Calculated properties

## La2PdPtSi2 [Pc, No. 7]
AM05 results
remark: doubtful: it includes the strain energy of another functional's geometry
formation energy from the elements: -1.0 eV per atom

## BaCa3Pd [P63/mmc]
PBEsol results
formation energy from the elements: -0.3 eV per atom

## Sn2PtS4Se2 [Cm, No. 8]
rVV10 results
remark: doubtful: it relaxed to a cell whose proportions differ from the given one's by over 8%
formation energy from the elements: -0.4 eV per atom

## LaRuIrP2 [P4/nmm, No. 129]
PBEsol results
formation energy from the elements: -1.1 eV per atom

## TaMo3Se8 [Pm, No. 6]
LDA results
remark: doubtful: it includes the strain energy of another functional's geometry
formation energy from the elements: -0.7 eV per atom

## Pt3In [P6_3/mmc, No. 194]
PET-OMAD-S (machine-learned potential) results
formation energy from the elements: -0.3 eV per atom

## Hf6P3Se4S2 [C2/m]
PET-OMat-S (machine-learned potential) results
remark: doubtful: it includes the strain energy of another functional's geometry
formation energy from the elements: -1.4 eV per atom

## Pd5SnTe2 [I4/mmm, No. 139], sheet, 1 layer
HSE06+D3(BJ) results
remark: doubtful: it includes the strain energy of another functional's geometry
formation energy from the elements: -0.4 eV per atom

## Y4Ir7Ge6 [Im-3m]
HSE06 results
formation energy from the elements: -1.0 eV per atom

## Sb4Se3Te3 [Immm, No. 71]
r2SCAN results
formation energy from the elements: 0.0 eV per atom

## Al5InGa2Te2Se6 [Pm, No. 6]
SCAN+rVV10 results
remark: doubtful: it includes the strain energy of another functional's geometry
formation energy from the elements: -0.6 eV per atom

## Sc6CuTe2 [P-62m, No. 189]
PBEsol results
formation energy from the elements: -0.7 eV per atom

## Ca2Pd4AgSb3 [P-4m2, No. 115]
r2SCAN+SOC results
remark: doubtful: it includes the strain energy of another functional's geometry
formation energy from the elements: -0.7 eV per atom

## Sr2GeO4 (strontium orthogermanate) [P2_1/c, No. 14]
HSE06 results
formation energy from the elements: -2.6 eV per atom

## Zr2TiO6 [P4_2/mnm, No. 136]
OFR2 results
remark: doubtful: it includes the strain energy of another functional's geometry
formation energy from the elements: -3.4 eV per atom

## LaPtInGa2 [P4/nmm]
optB86b-vdW results
remark: doubtful: it includes the strain energy of another functional's geometry
formation energy from the elements: -0.8 eV per atom

## PtPdZn4 [C2/m, No. 12]
PBEsol results
formation energy from the elements: -0.4 eV per atom

## K2SrSnBr6 [R3, No. 146]
PBEsol results
formation energy from the elements: -1.7 eV per atom

## YRuSb2 [P4/nmm]
PBEsol results
formation energy from the elements: -0.7 eV per atom

## In3WO3F3 [R3, No. 146]
LDA results
formation energy from the elements: -2.0 eV per atom

## In3GaAl4SbAs7 [Pm, No. 6]
MACE-MPA-0 (machine-learned potential) results
formation energy from the elements: -0.3 eV per atom

## Fe5Co3Pt2 [P4/mmm, No. 123]
PBEsol results
formation energy from the elements: -0.1 eV per atom

## Sr6Se2Te3S [Cm, No. 8]
r2SCAN+SOC results
remark: doubtful: it includes the strain energy of another functional's geometry
formation energy from the elements: -2.2 eV per atom

## ZnMoO4 [P21/c]
HSE06 results
formation energy from the elements: -1.9 eV per atom
experiment: ZnMoO4 (P-1): formation enthalpy -1139.7 kJ/mol